Relaxed structures from a DFT study of SiH3 adsorbed on Si-terminated NiSi2(111) precovered with 7.8 Cl per nm²

They can include metastable forms and reference structures, such as a clean host or a free molecule. Learned potentials proposed many of the starting structures, and made any amorphous part.

A slab (Cl9H3Ni36Si73), relaxed in rev-vdW-DF2 with the first 54 atoms held:
121
Lattice="11.5344 0 0 -5.7672 9.9891 0 0 0 27.5" pbc="T T F"
Si 0 2.22 6
Si 3.845 2.22 6
Si 7.69 2.22 6
Si -1.922 5.55 6
Si 1.922 5.55 6
Si 5.767 5.55 6
Si -3.845 8.879 6
Si 0 8.879 6
Si 3.845 8.879 6
Ni 1.922 1.11 6.785
Ni 5.767 1.11 6.785
Ni 9.612 1.11 6.785
Ni 0 4.44 6.785
Ni 3.845 4.44 6.785
Ni 7.69 4.44 6.785
Ni -1.922 7.769 6.785
Ni 1.922 7.769 6.785
Ni 5.767 7.769 6.785
Si 0 0 7.57
Si 3.845 0 7.57
Si 7.69 0 7.57
Si -1.922 3.33 7.57
Si 1.922 3.33 7.57
Si 5.767 3.33 7.57
Si -3.845 6.659 7.57
Si 0 6.659 7.57
Si 3.845 6.659 7.57
Si 1.922 1.11 9.139
Si 5.767 1.11 9.139
Si 9.612 1.11 9.139
Si 0 4.44 9.139
Si 3.845 4.44 9.139
Si 7.69 4.44 9.139
Si -1.922 7.769 9.139
Si 1.922 7.769 9.139
Si 5.767 7.769 9.139
Ni 0 0 9.924
Ni 3.845 0 9.924
Ni 7.69 0 9.924
Ni -1.922 3.33 9.924
Ni 1.922 3.33 9.924
Ni 5.767 3.33 9.924
Ni -3.845 6.659 9.924
Ni 0 6.659 9.924
Ni 3.845 6.659 9.924
Si 0 2.22 10.709
Si 3.845 2.22 10.709
Si 7.69 2.22 10.709
Si -1.922 5.55 10.709
Si 1.922 5.55 10.709
Si 5.767 5.55 10.709
Si -3.845 8.879 10.709
Si 0 8.879 10.709
Si 3.845 8.879 10.709
Si -1.905 3.305 12.292
Si 1.952 3.308 12.289
Si 5.796 3.311 12.314
Si 0.027 6.646 12.297
Si -3.818 6.653 12.292
Si 3.878 6.657 12.296
Si -5.743 9.975 12.279
Si -1.894 9.963 12.297
Si 1.952 9.963 12.296
Ni 0.026 2.206 12.986
Ni 3.863 2.184 13.042
Ni -1.895 5.536 13.028
Ni 1.956 5.539 13.027
Ni -3.83 8.871 13.03
Ni 0.033 8.853 13.05
Ni 7.724 2.175 13.057
Ni 5.798 5.562 13.057
Ni 3.885 8.871 13.059
Si 5.789 1.077 13.832
Si 0.03 4.415 13.806
Si 3.871 4.414 13.772
Si 7.724 4.413 13.785
Si -1.918 7.763 13.823
Si 1.968 7.759 13.821
Si 1.931 1.085 13.879
Si 9.663 1.091 13.888
Si 5.803 7.772 13.917
Si 0.05 2.216 15.356
Si 3.86 2.123 15.515
Si 7.768 2.115 15.528
Si -1.863 5.486 15.478
Si 1.969 5.491 15.476
Si 5.825 5.461 15.517
Si 0.055 8.813 15.522
Si -3.834 8.853 15.477
Si 3.929 8.871 15.505
Ni 3.889 4.341 16
Ni 7.754 4.339 16.016
Ni 5.805 1.033 16.086
Ni 0.059 4.389 16.062
Ni -1.887 7.721 16.059
Ni 1.992 7.72 16.066
Ni 1.895 1.082 16.165
Ni 9.749 1.1 16.186
Ni 5.823 7.632 16.192
Si 5.816 3.255 16.9
Si -3.713 6.51 16.933
Si 3.837 6.51 16.895
Si 0.041 6.597 16.945
Si -1.855 3.323 16.979
Si 1.968 3.3 16.971
Si -1.926 9.928 16.979
Si 1.994 9.936 16.958
Si 0.065 0.674 17.58
Cl 5.83 8.62 18.25
Cl 5.801 3.333 18.972
Cl 2.264 3.508 19.006
Cl -2.071 3.611 19.017
Cl -3.653 6.435 19.007
Cl 3.763 6.392 18.968
Cl 0.056 6.6 19.02
Cl -1.978 9.925 19.059
Si 2.055 9.941 19.33
Cl 0.053 1.319 19.567
H 3.283 9.208 19.738
H 7.883 1.372 19.762
H 0.831 9.274 19.843

A slab (Cl9H3Ni36Si73), relaxed in rev-vdW-DF2 with the first 54 atoms held:
121
Lattice="11.5344 0 0 -5.7672 9.9891 0 0 0 27.5" pbc="T T F"
Si 0 2.22 6
Si 3.845 2.22 6
Si 7.69 2.22 6
Si -1.922 5.55 6
Si 1.922 5.55 6
Si 5.767 5.55 6
Si -3.845 8.879 6
Si 0 8.879 6
Si 3.845 8.879 6
Ni 1.922 1.11 6.785
Ni 5.767 1.11 6.785
Ni 9.612 1.11 6.785
Ni 0 4.44 6.785
Ni 3.845 4.44 6.785
Ni 7.69 4.44 6.785
Ni -1.922 7.769 6.785
Ni 1.922 7.769 6.785
Ni 5.767 7.769 6.785
Si 0 0 7.57
Si 3.845 0 7.57
Si 7.69 0 7.57
Si -1.922 3.33 7.57
Si 1.922 3.33 7.57
Si 5.767 3.33 7.57
Si -3.845 6.659 7.57
Si 0 6.659 7.57
Si 3.845 6.659 7.57
Si 1.922 1.11 9.139
Si 5.767 1.11 9.139
Si 9.612 1.11 9.139
Si 0 4.44 9.139
Si 3.845 4.44 9.139
Si 7.69 4.44 9.139
Si -1.922 7.769 9.139
Si 1.922 7.769 9.139
Si 5.767 7.769 9.139
Ni 0 0 9.924
Ni 3.845 0 9.924
Ni 7.69 0 9.924
Ni -1.922 3.33 9.924
Ni 1.922 3.33 9.924
Ni 5.767 3.33 9.924
Ni -3.845 6.659 9.924
Ni 0 6.659 9.924
Ni 3.845 6.659 9.924
Si 0 2.22 10.709
Si 3.845 2.22 10.709
Si 7.69 2.22 10.709
Si -1.922 5.55 10.709
Si 1.922 5.55 10.709
Si 5.767 5.55 10.709
Si -3.845 8.879 10.709
Si 0 8.879 10.709
Si 3.845 8.879 10.709
Si -1.899 3.311 12.294
Si 1.945 3.32 12.296
Si 5.791 3.325 12.295
Si -3.813 6.627 12.298
Si 0.029 6.63 12.299
Si 3.869 6.645 12.278
Si -5.74 9.966 12.291
Si -1.896 9.971 12.311
Si 1.941 9.973 12.29
Ni 0.02 2.204 13.047
Ni 7.714 2.213 13.045
Ni -1.888 5.511 13.049
Ni 1.964 5.535 13.039
Ni 5.785 5.542 13.035
Ni -3.826 8.84 13.038
Ni 0.036 8.842 13.041
Ni 3.865 8.868 12.985
Ni 3.869 2.232 13.055
Si 1.946 1.08 13.776
Si 5.794 1.082 13.783
Si 9.631 1.082 13.83
Si 0.052 4.43 13.835
Si 7.697 4.438 13.831
Si -1.894 7.734 13.828
Si 3.88 4.444 13.914
Si 1.966 7.741 13.88
Si 5.773 7.75 13.874
Si 3.877 8.867 15.349
Si 0.013 2.149 15.501
Si 3.882 2.134 15.514
Si 7.747 2.174 15.494
Si -1.853 5.467 15.52
Si 2.015 5.52 15.489
Si 5.782 5.542 15.481
Si -3.82 8.782 15.513
Si 0.074 8.79 15.517
Ni 1.951 1.009 16.003
Ni 5.814 1.022 16.012
Ni 9.631 1.04 16.1
Ni 0.085 4.378 16.082
Ni 7.728 4.414 16.074
Ni -1.867 7.683 16.073
Ni 3.914 4.31 16.189
Ni 2.039 7.732 16.166
Ni 5.733 7.761 16.158
Si 1.932 3.174 16.91
Si 5.889 3.192 16.909
Si -1.885 9.901 16.908
Si -1.875 3.281 16.968
Si 0.081 6.606 16.98
Si 7.696 6.632 16.977
Si 1.941 9.94 16.988
Si -5.732 9.962 16.975
Si 3.893 7.353 17.572
Cl 3.927 5.318 18.25
Cl 7.254 0.036 19.009
Cl 0.299 0.265 19.012
Cl 2.037 3.025 18.979
Cl 6.016 3.103 18.986
Cl -1.937 9.924 18.976
Cl 0.058 6.527 19.062
Cl 7.596 6.745 19.051
Si -1.884 3.284 19.354
Cl 3.886 8.033 19.541
H 9.06 1.991 19.789
H -0.482 3.414 19.823
H 8.831 4.436 19.81

A slab (Cl9H3Ni36Si73), relaxed in rev-vdW-DF2 with the first 54 atoms held:
121
Lattice="11.5344 0 0 -5.7672 9.9891 0 0 0 27.5" pbc="T T F"
Si 0 2.22 6
Si 3.845 2.22 6
Si 7.69 2.22 6
Si -1.922 5.55 6
Si 1.922 5.55 6
Si 5.767 5.55 6
Si -3.845 8.879 6
Si 0 8.879 6
Si 3.845 8.879 6
Ni 1.922 1.11 6.785
Ni 5.767 1.11 6.785
Ni 9.612 1.11 6.785
Ni 0 4.44 6.785
Ni 3.845 4.44 6.785
Ni 7.69 4.44 6.785
Ni -1.922 7.769 6.785
Ni 1.922 7.769 6.785
Ni 5.767 7.769 6.785
Si 0 0 7.57
Si 3.845 0 7.57
Si 7.69 0 7.57
Si -1.922 3.33 7.57
Si 1.922 3.33 7.57
Si 5.767 3.33 7.57
Si -3.845 6.659 7.57
Si 0 6.659 7.57
Si 3.845 6.659 7.57
Si 1.922 1.11 9.139
Si 5.767 1.11 9.139
Si 9.612 1.11 9.139
Si 0 4.44 9.139
Si 3.845 4.44 9.139
Si 7.69 4.44 9.139
Si -1.922 7.769 9.139
Si 1.922 7.769 9.139
Si 5.767 7.769 9.139
Ni 0 0 9.924
Ni 3.845 0 9.924
Ni 7.69 0 9.924
Ni -1.922 3.33 9.924
Ni 1.922 3.33 9.924
Ni 5.767 3.33 9.924
Ni -3.845 6.659 9.924
Ni 0 6.659 9.924
Ni 3.845 6.659 9.924
Si 0 2.22 10.709
Si 3.845 2.22 10.709
Si 7.69 2.22 10.709
Si -1.922 5.55 10.709
Si 1.922 5.55 10.709
Si 5.767 5.55 10.709
Si -3.845 8.879 10.709
Si 0 8.879 10.709
Si 3.845 8.879 10.709
Si -1.889 3.311 12.31
Si 1.96 3.302 12.296
Si 5.793 3.31 12.298
Si -3.821 6.647 12.299
Si 0.018 6.636 12.287
Si 3.873 6.643 12.296
Si -5.721 9.974 12.297
Si -1.887 9.968 12.275
Si 1.954 9.979 12.286
Ni 3.882 2.18 13.038
Ni 1.953 5.524 13.024
Ni 5.788 5.532 13.037
Ni -3.791 8.868 13.043
Ni 0.037 8.856 12.987
Ni 3.889 8.866 13.023
Ni 0.059 2.19 13.075
Ni 7.708 2.203 13.053
Ni -1.909 5.542 13.055
Si 9.638 1.093 13.798
Si 0.024 4.432 13.799
Si 3.873 4.395 13.813
Si 7.705 4.425 13.842
Si 1.955 7.754 13.797
Si 5.821 7.76 13.808
Si 1.979 1.078 13.923
Si 5.792 1.072 13.89
Si -1.879 7.766 13.897
Si 0.08 8.832 15.354
Si 3.888 2.141 15.483
Si 0 2.236 15.529
Si 7.694 2.192 15.518
Si 1.944 5.542 15.469
Si 5.774 5.522 15.519
Si -1.928 5.56 15.522
Si -3.759 8.877 15.497
Si 3.886 8.859 15.467
Ni 9.621 1.099 16.038
Ni 3.858 4.391 16.047
Ni -0.008 4.466 16.039
Ni 5.824 7.744 16.04
Ni 1.979 7.752 16.049
Ni 7.682 4.42 16.098
Ni 5.799 1.002 16.178
Ni 1.883 1.134 16.199
Ni -1.816 7.796 16.19
Si -1.914 3.323 16.928
Si 1.906 3.425 16.925
Si 3.881 6.632 16.936
Si 5.702 9.93 16.914
Si 5.755 3.266 16.976
Si -3.798 6.671 16.975
Si 0.086 6.651 16.978
Si 1.985 9.936 16.978
Si -1.251 9.608 17.603
Cl 2.75 0.671 18.251
Cl 8.105 0.018 19.023
Cl 5.569 3.283 19.046
Cl 1.83 3.527 19.004
Cl 0.34 6.421 19.019
Cl 3.956 6.584 19.003
Cl 5.62 9.77 18.984
Cl -3.833 6.697 19.055
Si 9.585 3.326 19.305
Cl -0.721 9.332 19.603
H 8.224 2.909 19.727
H -1.663 4.714 19.745
H -0.914 2.377 19.789

A slab (Cl9Ni36Si72), relaxed in rev-vdW-DF2 with the first 54 atoms held:
117
Lattice="11.5344 0 0 -5.7672 9.9891 0 0 0 27.5" pbc="T T F"
Si 0 2.22 6
Si 3.845 2.22 6
Si 7.69 2.22 6
Si -1.922 5.55 6
Si 1.922 5.55 6
Si 5.767 5.55 6
Si -3.845 8.879 6
Si 0 8.879 6
Si 3.845 8.879 6
Ni 1.922 1.11 6.785
Ni 5.767 1.11 6.785
Ni 9.612 1.11 6.785
Ni 0 4.44 6.785
Ni 3.845 4.44 6.785
Ni 7.69 4.44 6.785
Ni -1.922 7.769 6.785
Ni 1.922 7.769 6.785
Ni 5.767 7.769 6.785
Si 0 0 7.57
Si 3.845 0 7.57
Si 7.69 0 7.57
Si -1.922 3.33 7.57
Si 1.922 3.33 7.57
Si 5.767 3.33 7.57
Si -3.845 6.659 7.57
Si 0 6.659 7.57
Si 3.845 6.659 7.57
Si 1.922 1.11 9.139
Si 5.767 1.11 9.139
Si 9.612 1.11 9.139
Si 0 4.44 9.139
Si 3.845 4.44 9.139
Si 7.69 4.44 9.139
Si -1.922 7.769 9.139
Si 1.922 7.769 9.139
Si 5.767 7.769 9.139
Ni 0 0 9.924
Ni 3.845 0 9.924
Ni 7.69 0 9.924
Ni -1.922 3.33 9.924
Ni 1.922 3.33 9.924
Ni 5.767 3.33 9.924
Ni -3.845 6.659 9.924
Ni 0 6.659 9.924
Ni 3.845 6.659 9.924
Si 0 2.22 10.709
Si 3.845 2.22 10.709
Si 7.69 2.22 10.709
Si -1.922 5.55 10.709
Si 1.922 5.55 10.709
Si 5.767 5.55 10.709
Si -3.845 8.879 10.709
Si 0 8.879 10.709
Si 3.845 8.879 10.709
Si -1.906 3.307 12.29
Si 1.949 3.313 12.296
Si 5.793 3.314 12.313
Si 0.024 6.649 12.294
Si -3.82 6.654 12.295
Si 3.876 6.658 12.294
Si -5.743 9.977 12.277
Si -1.898 9.967 12.294
Si 1.949 9.964 12.283
Ni 0.021 2.208 12.996
Ni 3.863 2.187 13.049
Ni 7.721 2.176 13.047
Ni -1.899 5.54 13.036
Ni 1.95 5.548 13.036
Ni -3.83 8.869 13.037
Ni 0.029 8.857 13.034
Ni 3.883 8.874 13.048
Ni 5.798 5.563 13.062
Si 0.027 4.418 13.823
Si 3.866 4.419 13.781
Si 7.719 4.407 13.789
Si -1.91 7.77 13.827
Si 1.966 7.769 13.848
Si 1.929 1.089 13.885
Si 5.79 1.076 13.853
Si 9.658 1.089 13.903
Si 5.793 7.778 13.927
Si 0.037 2.213 15.373
Si 3.863 2.127 15.529
Si 7.765 2.123 15.495
Si -1.869 5.492 15.496
Si 1.956 5.498 15.488
Si 5.815 5.464 15.528
Si 0.05 8.818 15.476
Si -3.836 8.857 15.491
Si 3.928 8.868 15.479
Ni 3.88 4.35 16.011
Ni 7.744 4.342 16.02
Ni 5.817 1.031 16.115
Ni 0.045 4.39 16.085
Ni -1.885 7.73 16.063
Ni 1.984 7.734 16.1
Ni 1.893 1.085 16.172
Ni 9.729 1.088 16.218
Ni 5.815 7.633 16.202
Si 5.812 3.255 16.916
Si -3.721 6.521 16.927
Si 3.822 6.519 16.922
Si -1.878 3.313 16.996
Si 1.962 3.305 16.982
Si 0.041 6.615 16.967
Si -1.916 9.936 16.994
Si 1.982 9.936 16.962
Si 0.063 0.666 17.586
Cl 5.811 8.618 18.265
Cl 5.8 3.317 18.985
Cl 2.273 3.519 19.013
Cl 9.363 3.52 19.033
Cl -3.63 6.441 18.997
Cl 3.731 6.43 18.994
Cl 0.051 6.664 19.04
Cl -1.936 9.924 19.071
Cl 0.06 1.336 19.557
